First-principles data

Compound & Space group & Method & Formation enthalpy [eV atom⁻¹] \\
\hline
Nb3As2Te2 & P-3m1 & optB86b-vdW & -0.56 \\
H5 Ho1 Ni1 Sr1 & #57 & DFT (r2SCAN) & -0.59 \\